With rev-vdW-DF2, we obtain for Mo(C6H6)(CO)3(a) → Mo(C6H6)(CO)2(a) + CO(a) on hydrogen-precovered molybdenum (110) at 11.4 H nm⁻² (1.75 nm² cell) (remark: this method missed its lab check on clean surfaces' barriers; the barrier may be too high, as the path starts above the reactants' lowest state; only an estimate, as no saddle converged) an intrinsic activation energy of the surface step, from the adsorbed reactant of 0.85 eV, an apparent activation barrier, referenced to the gas-phase reactant of -3.68 eV and a TS energy shift, covered minus clean surface, gas-referenced of 1.16 eV.
Calculations on Mg on Hf's site next to W on Hf's site in HfZrO4 [Pc] (polar orthorhombic phase, Hf and Zr in alternate (001) planes, charge -2, spin 1, about C1 symmetry, nucleus: Zr with 7 O at 2.07 to 2.31 Å, 3.4 Å from the atom with the most spin) with r2SCAN on HSE06 geometries (remark: hardly checked against measurements for such a metal; the isotropic part is numerically unsure by about 3 MHz; the isotropic part lacks core polarization; in a test radical the isotropic part was over 25% off the all-electron value) yield an isotropic hyperfine parameter a for zirconium-91 of -4.95 MHz.
Calculations on an ordered monolayer of the phosphonic acid C6H6F9O3P (R-PO(OH)2 → RPO3H* + ½ H2, R = 1H,1H,2H,2H-perfluorohexyl) on bare Co(0001) (3.81 molecules per nm², 2 per cell) with rev-vdW-DF2 (remark: not checked against measurements; uncertain by about 0.2 μB) yield a m_spin(coated FM slab) − m_spin(uncoated FM slab) of -0.1 μB per molecule.
With PBEsol on HSE06 geometries, we obtain for N on P's site next to a vacancy of Ga in zinc-blende GaP [F-43m] (charge -1, spin 1, about C3v symmetry, nucleus: Ga with 4 P at 2.34 to 2.37 Å, 2.34 Å from the atom with the most spin, mean of 3 alike) (remark: the isotropic part lacks core polarization) an A_iso(⁶⁹Ga) of -13.1 MHz and a dipolar hyperfine coupling T(⁶⁹Ga) (A∥ = A_iso + 2T) of 0.89 MHz.
With HSE06//r2SCAN+rVV10, we obtain for the reaction O(surface) + 2 HF(g) → 2 F(surface) + H2O(g) on initially bare rutile-phase GeO2(110) with O replaced by F (2 F per O) at an areal density of 3.7 O nm⁻² (1.07 nm² cell) (remark: not checked against measurements; sensitive to the slab's thickness) an integral reaction energy at this coverage, averaged from zero coverage of -1.15 eV and an interval-averaged reaction energy (coverage from 2.8/nm² to the current coverage) of -0.70 eV.
Calculations on a Ga atom (neighbours O at 1.83, 1.90 and 1.91 Å; nearest metal Ga at 3.12 Å; 1.72 Å from the defect) with the most spin in its sphere at an O vacancy holding one H (charge 0; as H on metal; the missing O was bonded to 3 Ga; nearest metals Ga at 1.7 Å, Ga at 1.9 Å, Ga at 2.3 Å, Zn at 3.4 Å and Zn at 3.7 Å) in non-crystalline Ga-Zn oxide of metal composition Ga:Zn = 1:2 with LAK on r2SCAN geometries (remark: a learned potential made the glass; it may ionize in a larger cell; this form is never the stable one in HSE06) yield a s contribution to the local spin moment in the PAW sphere of 0.162 electrons, a np↑ − np↓ within the atomic PAW sphere of 0.103 electrons and a d-projected spin population within the atomic PAW sphere of 0.000 electrons.
Calculations on the etch step HCl(g) → Cl (on 1 In) + H (on 1 As) (HCl splitting its H-Cl bond, starting over In and As) on bare InAs(110) (1.57 nm² cell) with r2SCAN+rVV10 (remark: so low a frequency is only rough) yield a transition-state imaginary frequency ν‡ (lower limit) of 66 1/cm.
Calculations on molybdenum diffusion by exchange with a vacancy in orthorhombic iridium monosilicide [No. 62] (on Ir's site, paired with a vacancy of Ir, axes b < a < c) with optB86b-vdW on r2SCAN geometries (remark: the same calculation in r2SCAN missed its lab check; an upper bound) yield an activation energy for diffusion with a frozen-in vacancy concentration of 2.59 eV.
With r2SCAN+rVV10, we obtain for nitrogen-doped polar orthorhombic ZrO2 (space group Pca2_1), N on 3.12% of anion sites, compensating V_O on 1.56% of O sites ((001) film at +2% biaxial strain, Zr32O61N2 cell, uniform polarization reversal with the polar and spacer layers swapping roles) (remark: not checked against measurements) a total energy change on polarization reversal with the dopant configuration frozen of 23.8 meV per formula unit and a Ps along c (ΔP/2) of 43.1 μC/cm².
Calculations on cleavage fracture on a (100) plane decorated with La_Cu substitutional defects in cubic copper [No. 225] (3.92 La per nm² or 1 per 4 primitive cells of the plane, neutral cell, cut between atomic planes 1.79 Å apart, with La on the relaxed surface after cleaving) with DFT-r2SCAN yield a work function Φ (of the face with La) of 1.9 eV.
Calculations on an H atom (neighbours Zn at 1.65 Å (which has 3 O), Zn at 1.72 Å (3 O), Zn at 2.11 Å (4 O); nearest O at 2.50 and 2.65 Å) at interstitial H (charge -1; as H on metal; nearest metals Zn at 1.7 Å, Zn at 1.7 Å, Zn at 2.1 Å, Zn at 2.6 Å and In at 3.1 Å) in amorphous In-Zn oxide (In:Zn = 1:5) with DFT-r2SCAN (remark: such values missed their lab check, which had only other elements; a learned potential made the glass; usually not the lowest form at this charge) yield a NQCC C_Q for ²H of 0.066 MHz and an asymmetry ηQ of the quadrupole coupling tensor of 0.38.
Calculations on the O atom (of those within 4 Å) whose 1s level changes most at an O vacancy holding one H (charge +1) in non-crystalline In–Ga–Zn oxide with [In]:[Ga]:[Zn] = 2:3:1 with LAK on r2SCAN geometries (remark: such values missed their lab check; a learned potential made the glass; some sites include a lasting rearrangement of the glass) yield a mean magnitude of the ¹⁷O quadrupolar coupling constant C_Q over 24 sites of 4.10 MHz, a smallest absolute ¹⁷O NQCC (C_Q) of 24 oxygen sites of 1.61 MHz, a maximum absolute nuclear quadrupole coupling constant C_Q of oxygen-17 among 24 sites of 6.30 MHz, a 1σ dispersion in the magnitude of C_Q (e²qQ/h) for ¹⁷O over 24 sites of 1.37 MHz, a mean absolute nuclear quadrupole coupling constant C_Q of oxygen-17 across the 3 sites bonded to 2 gallium and 1 zinc neighbours of 4.82 MHz and a mean absolute nuclear quadrupole coupling constant C_Q of oxygen-17 across the 3 sites bonded to 2 indium and 1 gallium neighbours of 4.82 MHz.
Calculations on an O atom (bonded to 2 In and 1 Ga; 2.83 Å from the defect) at an O vacancy with one H 4.3 Å away (charge -1; as H on metal; the missing O was bonded to 1 In and 2 Ga; the metals nearest to the vacant site are Ga at 1.6 Å, Ga at 1.7 Å, In at 1.8 Å, Ga at 2.7 Å and Ga at 4.2 Å) in amorphous In-Ga oxide (In:Ga = 1:1) with HSE06 on r2SCAN geometries (remark: such values missed their lab check; a learned potential made the glass; metals trap two of the electrons, and in HSE06 such forms are almost never as stable as charge +1) yield a ¹⁷O quadrupole coupling constant (C_Q) of 4.64 MHz.
Calculations on a Ga atom (bonded to 4 O; 3.64 Å from the defect) at interstitial H (charge -1; as H on metal; nearest metals Ga at 1.6 Å, Zn at 2.0 Å, Ga at 3.1 Å, Zn at 3.1 Å and Zn at 3.2 Å) in non-crystalline Ga-Zn oxide of metal composition Ga:Zn = 5:1 with DFT-r2SCAN (remark: not checked against measurements; a learned potential made the glass; usually not the lowest form at this charge; includes a lasting rearrangement of the glass; without the cell's charged background, about 0.2 eV higher per unit of positive charge; with the core hole its sign may differ) yield a Ga 1s binding energy shift in the initial-state approximation, relative to the Ga mean in the pristine film of 0.31 eV and an initial-state ΔBE(Ga 1s) vs. the same atom without the defect of 0.05 eV.
With r2SCAN+rVV10, we obtain for the reaction O-H* + O-SiH(NMe2)2* → (O)2SiH(NMe2)* + HNMe2 (later ligand exchange; following O-H* + SiH(NMe2)3 → O-SiH(NMe2)2* + HNMe2; the grafted Si is bonded to one O of the surface) on hydroxylated monoclinic HfO2(-111), with 2.3 terminal OH and 2.3 bridging OH per nm² (1.31 nm² cell) a vacuum-aligned highest occupied eigenvalue of the initial slab of -5.19 eV and an E_LUMO of the slab vs. vacuum (before the step) of -1.62 eV.
With rev-vdW-DF2, we obtain for the Al(C2H5)Cl* → Al(C2H5)* + Cl* step on the (001) face of Al/Cu-terminated η2-CuAl, indexed with b < c < a a r(Al···Cl) of the scissile bond in the transition structure of 3.21 Å, an imaginary frequency of the transition state (magnitude, rigid slab) of 65 1/cm and a ΔZPE‡ (forward) of -0.01 eV.
Calculations on a surface Al atom (bonded to 9 Al, and to O of the adsorbate; 0.2 Å above the adsorbate-free surface's top heavy atom) beside intact adsorbed Si(OEt)4 on adsorbate-free Al(111) (coverage 0.91 per nm²) with PBEsol ΔSCF on r2SCAN+rVV10 geometries (remark: its lab check passed, but had no case like this) yield an EB(Al 2p3/2) (EF = 0, calibrated to one experimental line) of 73.07 eV and a XPS chemical shift of Al 2p3/2 from the substrate component of 0.43 eV.
With r2SCAN + harmonic transition-state theory, we obtain for an As DB (backed by 2 Ga) near the Al2O3/GaAs(001) interface (As-terminated GaAs) (0.7 Å into the GaAs from interface 1, the upper As-terminated (001) face of GaAs against Al2O3, total charge 0, reaction: As-H → H in one of that atom's back bonds) (remark: one path at one site in one model; the bonds that change differ from those named; only H's modes are counted, with one too many at the saddle; no tunnelling; not checked against measurements) a hydrogen/deuterium rate ratio of the forward reaction at 125 °C of 1.1 and a hydrogen/deuterium rate ratio of the forward reaction at 400 °C of 1.0.
Calculations on the point defect Co_Zr in monoclinic zirconium(IV) oxide (charge +1, spin 2, about C1 symmetry, nucleus: O with 1 Co at 1.92 Å and 2 Zr at 2.08 to 2.09 Å, 1.92 Å from the atom with the most spin) with DD-PBE0 on HSE06 geometries (remark: a lower, rearranged state exists; the ground state is unsure) yield a ¹⁷O isotropic hyperfine coupling constant of -2.06 MHz, an axial component of the ¹⁷O hyperfine tensor, (A∥ − A_iso)/2 of 4.22 MHz, a quadrupolar coupling constant χ of oxygen-17 of -7.26 MHz and a Voronoi atomic spin population ρ of -0.112 electrons.
Calculations on gaseous NbO2F (name: fluorodioxoniobium) with binary-encounter-Bethe (BEB) theory on G0W0 levels//ωB97X-D3(BJ) (remark: not checked against measurements) yield a peak value of the total electron ionisation cross-section Q_ion of 8.82 Å² and an electron energy at the ionization cross section maximum of 96 eV.
Calculations on the CH3* → CH2* + H* reaction on CH3-precovered (5.2 CH3/nm²) NiSi(111) with Ni/Si termination (1.16 nm² cell) with r2SCAN+rVV10//rev-vdW-DF2 (remark: not checked against measurements; the layer rearranges into a higher form than its reference, and a lower one may exist) yield an energy of reaction with all species adsorbed separately of 0.30 eV.
With harmonic transition-state theory on optB88-vdW//rev-vdW-DF2, we obtain for the reaction cyclo[C(CH2CH3)(SiH3)CHCHCHCH]* → (EtCp)* + SiH3* on Co/Si-terminated CoSi2(110) (remark: the same calculation in rev-vdW-DF2 missed its lab check on barriers; a lower path, on which other bonds change too, may exist; it probably has a faster way to split) a log10 of the forward rate constant in s⁻¹ at 200 °C of -6.8, a log10 of the forward rate constant in s⁻¹ at 300 °C of -3.3, a log10 of the forward rate constant in s⁻¹ at 400 °C of -0.8, a log10 of the reverse rate constant in s⁻¹ at 300 °C, per site at unit coverages of -9.6 and a common logarithm of the reaction probability per molecule striking the surface from the gas at 300 °C of -9.9.
With PBEsol ΔSCF on r2SCAN+rVV10 geometries, we obtain for a C atom (bonded to H and 2 C; one of 5 alike) of intact adsorbed phenol on bare NiAl(110) surface (coverage 1.08 per nm²) (remark: its lab check passed, but had no case like this) an EB(C 1s) (EF = 0, calibrated to one experimental line) of 284.64 eV.
Calculations on the reaction Rh(acac)(cod)* + O* → Rh(cyclo[CCH2CH2CHCHCH2CH2CH])(acac)* + OH* on Rh(211) (acac: acetylacetonate, cod: 1,5-cyclooctadiene) with optB88-vdW//rev-vdW-DF2 (remark: the same calculation in rev-vdW-DF2 missed its lab check) yield a barrier height from the separately adsorbed reactants of 1.27 eV.
With harmonic transition-state theory on RPBE//rev-vdW-DF2, we obtain for CH3OH* dissociation into CH2OH* + H* on the Ru(0001) surface at an acac coverage of 2.5 nm⁻² (1.59 nm² cell, acac: acetylacetonate) (remark: the barrier may be too high, as the path starts above the reactants' lowest state) a log10 of the reverse rate constant in s⁻¹ at 300 °C, per site at unit coverages of 5.9 and a log10 of the probability of reaction per impinging gas molecule at 300 °C, provided the layer does not block it of -9.9.
Calculations on a vacant O site with 2 N occupying 2 adjacent O sites, near the amorphous Al2O3/amorphous InGa3Zn2O8 interface (0.7 Å into the amorphous Al2O3 from interface 1) with DFT-HSE06 (remark: one site in one model; the glass itself may hold the carrier; a lower electronic state wasn't relaxed; the defect moves or rebonds away from this site; includes a wider rearrangement of the stack; an unsure charge correction; this method missed its lab check) yield a defect level (+6/+4) above EV of a-InGa3Zn2O8 of 0.54 eV.
With DFT (LDA), we obtain for a cell of 16 CaO formula units in the NaCl structure with 8 Ba substituting for Ca (one quasi-random cell, stress-free, space group P1, pseudocubic axes a ≤ b ≤ c, single domain at 0 K and fixed strain) (remark: not checked against measurements) a dielectric constant along b between fields of ±1 MV/cm of 32.0, a ΔPb at 1 MV/cm (stiffer polarity) of 2.30 μC/cm², a stored energy density U under an electric field of 1 MV/cm in the less polarizable sense along b of 1.12 J/cm³, a ΔPb from 0 to 1 MV/cm (E ∥ b, softer sense) of 3.19 μC/cm² and a stored energy density at 1 MV/cm along the b axis for the softer field polarity of 1.76 J/cm³.
With r2SCAN+rVV10, we obtain for a single Ir adatom at a B-type step on Ir(111) with 50% Ti in the edge row, at every other site (remark: this method missed its lab check on barriers; the adatom is metastable, as it's lower once it enters or rearranges the surface; the added element's arrangement is assumed) a step-descent barrier by exchange, from the upper step edge of 0.197 eV and a saddle-point energy for step descent by exchange relative to the terrace-diffusion saddle point of -0.665 eV.
Calculations on the Al_Ga-Vac_O associate in monoclinic gallium sesquioxide (on the O site with 3 Ga neighbours at a mean 1.91 Å and the Ga site with 6 O neighbours at a mean 2.00 Å, net spin 1 μB at charge +1 and 0 μB at charge 0, in a metastable form at charge 0) with DD-r2SCAN (remark: one charge is never the lowest (negative U); the pair isn't bound at some charges) yield a mass-weighted displacement ΔQ between charge states +1 and 0 of 6.14 amu^½ Å and a maximum ionic displacement between the +1 and 0 charge states of 0.64 Å.
With PBEsol + non-self-consistent spin-orbit coupling on rescaled r2SCAN geometries, we obtain for a free-standing 1.2 nm thick (10-10) film of NbSi2 [P6222] (17 atomic layers, both faces Si-terminated and cut 0.66 Å above the next Si layer, 300 K, current along [0001]) (remark: not checked against measurements) a ballistic-limit G/W (chemical potential shift Δμ = -0.2 eV) of 3.49 G₀/nm, a ballistic-limit G/W (chemical potential shift Δμ = -0.1 eV) of 4.26 G₀/nm, a ballistic-limit G/W (chemical potential shift Δμ = +0.1 eV) of 4.83 G₀/nm and a ballistic-limit G/W (chemical potential shift Δμ = +0.2 eV) of 3.54 G₀/nm.
Calculations on the B_Ga-Mg_Ga associate in hexagonal gallium mononitride (charge 0, C1 symmetry, atom: the defect's B, with 3 N as neighbours) with DFT-r2SCAN yield an ωE (stiffest axis, all other atoms clamped) of 857 1/cm, a ν̃_E (intermediate-stiffness axis, all other atoms fixed) of 761 1/cm and a single-atom vibrational frequency in the softest direction with all other atoms frozen of 631 1/cm.
With r2SCAN+rVV10, we obtain for the etch step (*Ge)2(*GeH)Ge(CH3) + HF(g) → (*Ge)2GeF(CH3) + *GeH2 (HF breaking the Ge-Ge dimer bond) on hydrogen-passivated Ge(100)-2×1 surface with one hydrogen atom on each dimer atom (1.28 nm² cell) a Ge-F distance at the transition state (a bond that the reaction forms) of 2.32 Å, a Ge-H distance at the transition state (a bond that the reaction forms) of 2.02 Å, a fluorine–hydrogen separation in the transition state for the bond that breaks of 1.01 Å and a scissile Ge–Ge bond length in the transition-state geometry of 3.50 Å.